Zr2ON2 (P1)
functional: r²SCAN
remark: signs depend on the cell's orientation
ions' part of the Pockels coefficient (r22): 1.85 pm/V
ions' part of the Pockels coefficient (r11): 1.61 pm/V
ions' part of the Pockels coefficient (r32): -1.33 pm/V
ions' part of the Pockels coefficient (r43): -1.22 pm/V
ions' part of the Pockels coefficient (r31): -0.92 pm/V
ions' part of the Pockels coefficient (r53): -0.72 pm/V

Ba(AsF6)2 (P1)
functional: r2SCAN and r2SCAN+rVV10
remark: signs depend on the cell's orientation
ions' part of the Pockels coefficient (r22): -1.49 pm/V
ions' part of the Pockels coefficient (r12): 1.58 pm/V
ions' part of the Pockels coefficient (r61): 1.36 pm/V
ions' part of the Pockels coefficient (r52): 0.33 pm/V
ions' part of the Pockels coefficient (r41): 0.29 pm/V
ions' part of the Pockels coefficient (r32): 0.15 pm/V

Li2GeF6 (P321)
functional: r²SCAN
remark: signs depend on the cell's orientation
ions' part of the Pockels coefficient (r11): 0.09 pm/V
ions' part of the Pockels coefficient (r41): -0.08 pm/V

CdZnTe2 (P-4m2)
functional: r2SCAN and r2SCAN+rVV10
remark: signs depend on the cell's orientation
ions' part of the Pockels coefficient (r51): 0.58 pm/V
ions' part of the Pockels coefficient (r13): 0.28 pm/V

BiS2 (P21)
functional: r2SCAN and r2SCAN+rVV10
remark: signs depend on the cell's orientation
ions' part of the Pockels coefficient (r22): -1.62 pm/V
ions' part of the Pockels coefficient (r61): -3.85 pm/V
ions' part of the Pockels coefficient (r43): -0.94 pm/V
ions' part of the Pockels coefficient (r12): -1.43 pm/V
ions' part of the Pockels coefficient (r32): -0.52 pm/V
ions' part of the Pockels coefficient (r52): -0.01 pm/V

TeSe5 (C2)
functional: r2SCAN and r2SCAN+rVV10
remark: signs depend on the cell's orientation
ions' part of the Pockels coefficient (r22): -6.95 pm/V
ions' part of the Pockels coefficient (r61): 1.44 pm/V
ions' part of the Pockels coefficient (r12): 0.77 pm/V
ions' part of the Pockels coefficient (r63): 1.30 pm/V
ions' part of the Pockels coefficient (r32): -1.04 pm/V
ions' part of the Pockels coefficient (r43): -0.85 pm/V

NaBrO3 (P2_13)
functional: r²SCAN
remark: signs depend on the cell's orientation
ions' part of the Pockels coefficient (r41): -0.93 pm/V

alpha-CuAlCl4
functional: r²SCAN
remark: signs depend on the cell's orientation
ions' part of the Pockels coefficient (r63): -1.87 pm/V
ions' part of the Pockels coefficient (r41): -1.79 pm/V

SrZrTeO6 (P312)
functional: r²SCAN
remark: signs depend on the cell's orientation
ions' part of the Pockels coefficient (r22): -2.05 pm/V
ions' part of the Pockels coefficient (r41): 0.74 pm/V

MgZnO2 (I-42d)
functional: r²SCAN
remark: signs depend on the cell's orientation
ions' part of the Pockels coefficient (r63): 0.80 pm/V
ions' part of the Pockels coefficient (r41): 0.73 pm/V

Cu2InGaS4 (I-4)
functional: r²SCAN
remark: signs depend on the cell's orientation
ions' part of the Pockels coefficient (r41): 1.12 pm/V
ions' part of the Pockels coefficient (r63): 1.07 pm/V
ions' part of the Pockels coefficient (r51): -0.08 pm/V
ions' part of the Pockels coefficient (r13): -0.15 pm/V

SrAg2GeSeS3 (P1)
functional: r²SCAN
remark: signs depend on the cell's orientation
ions' part of the Pockels coefficient (r43): 2.77 pm/V
ions' part of the Pockels coefficient (r11): -1.46 pm/V
ions' part of the Pockels coefficient (r53): 2.15 pm/V
ions' part of the Pockels coefficient (r22): -1.34 pm/V
ions' part of the Pockels coefficient (r21): 1.30 pm/V
ions' part of the Pockels coefficient (r62): 1.24 pm/V

VIrGe (F-43m)
functional: r²SCAN
remark: signs depend on the cell's orientation
ions' part of the Pockels coefficient (r41): -0.63 pm/V

CdAlAsSe (R3m)
functional: r2SCAN and r2SCAN+rVV10
remark: signs depend on the cell's orientation
ions' part of the Pockels coefficient (r33): 0.26 pm/V
ions' part of the Pockels coefficient (r22): -0.05 pm/V
ions' part of the Pockels coefficient (r51): 0.25 pm/V
ions' part of the Pockels coefficient (r13): -0.18 pm/V

ZnGaAlTe2Se2 (P1)
functional: r2SCAN and r2SCAN+rVV10
remark: signs depend on the cell's orientation
ions' part of the Pockels coefficient (r63): 0.18 pm/V
ions' part of the Pockels coefficient (r52): 0.18 pm/V
ions' part of the Pockels coefficient (r41): 0.22 pm/V
ions' part of the Pockels coefficient (r11): 0.26 pm/V
ions' part of the Pockels coefficient (r43): 0.09 pm/V
ions' part of the Pockels coefficient (r22): 0.10 pm/V

CdZnSeS (P3m1)
functional: r²SCAN
remark: signs depend on the cell's orientation
ions' part of the Pockels coefficient (r33): -0.36 pm/V
ions' part of the Pockels coefficient (r51): 0.54 pm/V
ions' part of the Pockels coefficient (r22): 0.01 pm/V
ions' part of the Pockels coefficient (r13): 0.29 pm/V

AlSe (P-6m2)
functional: r2SCAN and r2SCAN+rVV10
remark: signs depend on the cell's orientation
ions' part of the Pockels coefficient (r22): -0.29 pm/V

Ge3Si13 (P1)
functional: r²SCAN
remark: signs depend on the cell's orientation
ions' part of the Pockels coefficient (r33): 0.00 pm/V
ions' part of the Pockels coefficient (r22): 0.00 pm/V
ions' part of the Pockels coefficient (r11): -0.01 pm/V
ions' part of the Pockels coefficient (r43): 0.00 pm/V
ions' part of the Pockels coefficient (r32): -0.01 pm/V
ions' part of the Pockels coefficient (r13): 0.00 pm/V

Hf3SnO8 (P2)
functional: r²SCAN
remark: signs depend on the cell's orientation
ions' part of the Pockels coefficient (r22): 1.42 pm/V
ions' part of the Pockels coefficient (r63): -0.59 pm/V
ions' part of the Pockels coefficient (r43): 0.51 pm/V
ions' part of the Pockels coefficient (r32): 0.44 pm/V
ions' part of the Pockels coefficient (r12): -0.37 pm/V
ions' part of the Pockels coefficient (r61): 0.18 pm/V

BaSrZnAs2 (Cmc2_1)
functional: r2SCAN and r2SCAN+rVV10
remark: signs depend on the cell's orientation
ions' part of the Pockels coefficient (r33): 2.11 pm/V
ions' part of the Pockels coefficient (r13): -0.60 pm/V
ions' part of the Pockels coefficient (r51): -0.49 pm/V
ions' part of the Pockels coefficient (r42): -0.23 pm/V
ions' part of the Pockels coefficient (r23): -0.85 pm/V

BaSr3Sb2O (I4mm)
functional: r2SCAN and r2SCAN+rVV10
remark: signs depend on the cell's orientation
ions' part of the Pockels coefficient (r33): 2.15 pm/V
ions' part of the Pockels coefficient (r13): -2.02 pm/V
ions' part of the Pockels coefficient (r51): -1.40 pm/V

Cu3TaTeS3 (R3m)
functional: r²SCAN
remark: signs depend on the cell's orientation
ions' part of the Pockels coefficient (r33): 0.02 pm/V
ions' part of the Pockels coefficient (r13): -0.09 pm/V
ions' part of the Pockels coefficient (r51): -0.30 pm/V
ions' part of the Pockels coefficient (r22): -0.05 pm/V

half-Heusler LiMgBi
functional: r2SCAN and r2SCAN+rVV10
remark: signs depend on the cell's orientation
ions' part of the Pockels coefficient (r41): 0.63 pm/V

In2GeTe4 (I-4)
functional: r2SCAN and r2SCAN+rVV10
remark: signs depend on the cell's orientation
ions' part of the Pockels coefficient (r51): -17.1 pm/V
ions' part of the Pockels coefficient (r41): 13.3 pm/V
ions' part of the Pockels coefficient (r13): -1.92 pm/V
ions' part of the Pockels coefficient (r63): -1.40 pm/V